With PBEsol+D3, we obtain for Cd$_2$Zn$_2$Ca$_4$As$_3$P [Pm, no. 6] (remark: doubtful: it includes the strain energy of another functional's geometry) a ΔE$_{mix}$ vs. P2/m Ca$_2$ZnCdP$_2$ and P2/m Ca$_2$ZnCdAs$_2$ of 4.469 meV atom⁻¹.